Compound & Case & Method & Remark & Initial-state O 1s core-level binding energy shift relative to the O average in the defect-free film [eV] & Initial-state oxygen 1s core-electron binding energy minus that of the same atom without the defect [eV] \\
\hline
a-InGaZnO4 obtained at a quenching rate of 270 K ps⁻¹ & O atom (bonded to 1 Ga and 3 Zn; 3.29 Å from the defect) at interstitial H (charge -1; as a hydroxyl; nearest metals Ga at 2.2 Å, Ga at 2.3 Å, Ga at 2.6 Å, Zn at 2.7 Å and Ga at 2.8 Å) & r2SCAN meta-GGA & not checked against measurements; a learned potential made the glass; metals trap two of the electrons, and in HSE06 such forms are almost never as stable as charge +1; includes a lasting rearrangement of the glass; without the cell's charged background, about 0.2 eV higher per unit of positive charge; with the core hole its sign may differ & 0.35 & 0.37 \\